Simulation summary

Within PBEsol, Mg₂V₂O₇ (space group P1̄, #2) (uniaxial ε_[010] = +1%, ε_⊥ = 0) is found to have an elastic strain energy of 0.507 meV per atom and a σ_uniaxial (tensile > 0) of 1.331 GPa. Hg₂Cd₄S₃Se₃ (space group P3m1, #156) (-0.8% biaxial strain parallel to (0001)) was studied in evGW0@r2SCAN, where its calculated band gap equals 0.84 eV.